Simulation summary

MACE-MPA-0 (machine-learned potential) gives Mn2Fe5Al [I4/mmm] an atomic volume of 11.5 Å3/atom.
r2SCAN meta-GGA gives Zr3NbSi2 [Cmcm] a formation energy from the elements of -0.79 eV/atom.
rev-vdW-DF2 gives cinnabar-type mercury telluride (remark: doubtful) an electron effective mass m* of 0.76 m_0. As measured, HgTe (phase not stated) has an electron mass of 0.03 m_e (bulk, approximate value).
HSE06 hybrid DFT gives CsKPdSe2 [Imm2, No. 44] a lattice parameter along the a axis of 3.821 Å, a unit cell dimension b of 7.761 Å, a lattice constant c of 10.29 Å, a mass per unit volume of 4.750 g/cc and a mean nearest-neighbor separation of 2.905 Å.
PET-OMAD-S+D3(BJ) (machine-learned potential) gives Ag2Zn2AlGaTe6 [P1] a GH of 18.82 GPa, an E_Hill of 50.54 GPa, a VRH Poisson's ratio of 0.342, a longitudinal sound speed in the polycrystalline material of 3.645 km s⁻¹, an isotropic aggregate VS of 1.785 km s⁻¹ and a Debye temperature from elastic wave velocities of 195.8 K.
DD-RSH-CAM gives RbLiHgSe2 [I-4m2, No. 119] a theoretical smallest direct gap of 1.879 eV.
DFT (PBEsol) predicts that Y2Co5P2 [P4/mmm, No. 123] (+3% biaxial strain in the (001) plane) has a near-Fermi-level density of states (DOS, window half-width ≈ 0.2 eV) of 0.742 states/eV per atom, a spin polarisation near the Fermi level of -34.49 %, a largest on-site spin moment of 0.451 μB, a ΔE vs. the undeformed cell of 18.68 meV per atom and an average in-plane normal stress (+ tensile, − compressive) of 6.852 GPa.
GLLB-SC gives Na2AgTlF6 [R3, No. 146] (at 2.5 GPa) (remark: doubtful) a directional harmonic mean hole mass ⟨1/mh*⟩⁻¹ of 5.613 m_0.
SevenNet-l3i5 (machine-learned potential) gives Ba7Bi3O2 [I4/mmm, No. 139] a second-order elastic constant C44 of 8.82 GPa, a VRH Poisson's ratio of 0.330, a longitudinal sound speed in the polycrystalline material of 2.424 km s⁻¹, an isotropic aggregate VS of 1.220 km s⁻¹ and a Debye temperature from elastic wave velocities of 121.7 K.
WC predicts that Cs3H2F [Fmmm, No. 69] has an atomic volume of 28.6 Å3/atom.
DFT (PBEsol) predicts that Pd3Co [P6_3/mmc, No. 194] has a magnetic moment per atom of 0.78 μB/atom. Experimentally, Pd3Co (phase not stated) has a saturation moment per atom of 0.85 μB (extrapolated to 0 K and infinite field, magnetic induction).
SevenNet-0 (machine-learned potential) predicts that Ir2Pb [Pnma, No. 62] (on the lattice of Ir2Sn) has a bulk modulus K of 210 GPa.